First-principles data

compound & space group & functional & result \\
\hline
Na5Nd4Si4O16F & I-4 & r²SCAN & avg. Bader vol. (Na) 9.0 Å^3; avg. Bader vol. (Nd) 15.7 Å^3; avg. Bader vol. (Si) 2.8 Å^3; avg. Bader vol. (O) 16.1 Å^3; avg. Bader vol. (F) 12.7 Å^3 \\
orthorhombic CdBiSe2Br & Pnma & r2SCAN+rVV10 & NN Cd–Se separation 2.71 Å; NN Bi–Se separation 2.73 Å; NN Cd–Br separation 2.79 Å \\
rhombohedral Ir2RhY4 & R-3m & r²SCAN & C11 157 GPa; C12 75.2 GPa; C13 85.0 GPa; C33 138 GPa; C44 56.9 GPa; C14 19.1 GPa \\
monoclinic Np3Li2NaS6 & C2/m & r2SCAN shifted to the HSE06 gap & refractive index extrapolated to infinite wavelength 2.75; electronic contribution to the dielectric constant 7.58; n at 589 nm 2.71; optical anisotropy Δn in the long-wavelength limit 0.708; Δn at 589 nm 0.474; direct optical absorption onset E_onset at 1 μm⁻¹ 1.18 eV \\
orthorhombic Ag2Mg3Sc & Pmc21 & r²SCAN & avg. Bader vol. (Sc) 13.7 Å^3; avg. Bader vol. (Mg) 7.9 Å^3; avg. Bader vol. (Ag) 41.9 Å^3 \\
monoclinic ZrCrAgS4 & P2 & r2SCAN shifted to the HSE06 gap & refractive index extrapolated to infinite wavelength 2.93; electronic contribution to the dielectric constant 8.56; n at 589 nm 3.56; optical anisotropy Δn in the long-wavelength limit 0.233; Δn at 589 nm 0.484; direct optical absorption onset E_onset at 1 μm⁻¹ 2.02 eV \\
tetragonal U2RbO5F & P4/mmm & r2SCAN+U & average net Bader charge per Rb atom 0.84 e; average net Bader charge per U atom 2.91 e; average net Bader charge per O atom -1.18 e; average net Bader charge per F atom -0.75 e \\
V7Ga3 & C2/m & r²SCAN & intraband plasma frequency 1.53 eV; RMS Fermi velocity 1.51 ×10⁵ m/s; ρ·λ 33.5 ×10⁻¹⁶ Ω m²; ħω_p,min 1.06 eV; ħω_p (max) 1.77 eV; ρ × λ (best axis) 25.0 ×10⁻¹⁶ Ω m² \\